{"formula": "Si: the Si(001) surface with 1 F added and 3 Si removed, structure 594d74", "xc": "PBEsol", "energy from the start [eV]": -0.50}